DFT results

| crystal | system | functional | remark | barrier to hop into a neighbouring Ta vacancy [eV] |
|---|---|---|---|---|
| B on Ta's site in amorphous Ni50Ta50 | mean over sites | RPBE on r2SCAN geometries | not checked against measurements; a learned potential made the glass; only 1 site gave a value; sites were chosen for an easy hop of the host's atom | 0.80 |
| boron in place of an tantalum atom in amorphous Ta40W35Si25 | mean of the per-site values | r2SCAN | not checked against measurements; a learned potential made the glass; only 1 site gave a value; sites were chosen for an easy hop of the host's atom | 0.75 |
| antimony in place of an tantalum atom in amorphous TaB2 | mean of the per-site values | PBEsol on r2SCAN geometries | not checked against measurements; a learned potential made the glass; some hops end in hardly any well; sites were chosen for an easy hop of the host's atom | 0.83 |